Computed values

Compound & System & Method & Remark & net Ni atom uptake per ALD cycle at 400 °C [atoms/nm²] & net Si atom uptake per ALD cycle at 400 °C [atoms/nm²] \\
\hline
thermal ABC-type ALD of NiSi (A = Ni(CO)$_4$, B = SiH$_4$, C = H$_2$) on Ni/Si-terminated NiSi(111) & doses: 10 Pa for 2 s then 100 Pa for 10 s then 100 Pa for 10 s, with 5 s purges & a mean-field microkinetic model on r2SCAN+rVV10//rev-vdW-DF2 (worse than guessing on published processes) & this model missed its lab check; growth from the precursor alone may be false; the model has no sink for the precursor's carbon, so any that stays limits growth; unlimited, CVD-like growth from an endless supply of gas, off the film's composition, with solid C favoured; the amount may depend on the film's assumed reach & 87 & 170 \\